Within r2SCAN on HSE06 geometries, substitutional N on the O site next to the H interstitial in cassiterite (SnO2) (charge +1, spin 1/2, about Cs symmetry, nucleus: Sn with 5 O at 2.03 to 2.07 Å and 1 N at 2.13 Å, 2.13 Å from the atom with the most spin) (remark: a lower, rearranged state exists; the isotropic part lacks core polarization) is found to have a Fermi contact term of the ¹¹⁹Sn hyperfine interaction of 277 MHz and an axial component b of the tin-119 hyperfine tensor (A∥ = A_iso + 2b) of 9.49 MHz.